* BiAlTeCl4 (I-4): r²SCAN magnetization M 0.00 μ_B/atom
* rhombohedral Y₆WO₁₂ (R-3, no. 148): HSE magnetization M 0.00 μ_B/atom